Calculated properties

Crystal, Symmetry, Functional, Remark, Total energy with respect to the P3m1 structure [meV/atom]
AgGaS2, R-3m, RPA@r2SCAN, -, 7.68
ordered ZnS0.5Se0.5, P-4m2, LDA, doubtful: it includes the strain energy of another functional's geometry, -7.04
ordered ZnSe0.5Te0.5, P-4m2, r2SCAN+D4, doubtful: it includes the strain energy of another functional's geometry, -11.22